Calculated properties

Within r2SCAN meta-GGA, a Ga atom (bonded to 4 O; 3.70 Å from the defect) at an O vacancy holding one H (charge +1; as H on metal; the missing O was bonded to 1 In and 2 Ga; nearest metals Ga at 1.6 Å, In at 2.1 Å, Ga at 2.1 Å, In at 3.5 Å and Ga at 3.7 Å) in amorphous In-Ga mixed oxide with a molar In-to-Ga ratio of 1:1 (remark: not checked against measurements; a learned potential made the glass; without the cell's charged background, about 0.2 eV higher per unit of positive charge; with the core hole its sign may differ) is found to have a Ga 1s XPS binding energy shift (initial-state approximation) referenced to the mean of all Ga sites in the defect-free film of 0.17 eV and a ΔE_B(Ga 1s, initial state) with respect to the same site in the defect-free cell of 0.19 eV. Within r2SCAN+rVV10, the band of the bend of OH bonded to Si (mixed with the motion of the slab's own bonds; the lower in wavenumber of 2 such; one mode per cell) at the reacting site after the step O-SiMe3* + ZnEt2 → O-ZnEt* + SiMe3Et (earlier: SiMe3(NMe2) binds at O-H and loses NMe2 as HNMe2) on (101) surface of α-cristobalite SiO₂ with 4.9 Q³ silanols/nm² (in-plane cell area of 1.6 nm²) (remark: the product may have lower forms; less sure, as it couples to atoms that were held) is found to have a relative weight of the specified vibration in the band of 64 %.